compound & method & shortest interatomic distance across the interface [Å] & interface dipole barrier [eV] \\
\hline
R-3m PdCoO2(01-15) on P63mc CdSe(10-10) & r2SCAN+rVV10 & 2.26 & -0.36 \\